Simulation summary

Q: What does r2SCAN+rVV10 give for the reaction MoO2Cl2 → MoO2Cl* + Cl* (dissociative adsorption) on bare Cu(111) (0.88 nm² cell) (remark: the saddle covers only a later part of the step)?
A: The Bader charge on the reacting Cu atom in the transition state is 0.04 e, the Bader charge on the reacting Mo atom in the transition state is 1.98 e and the Bader charge on the reacting Cl atom in the transition state is -0.55 e.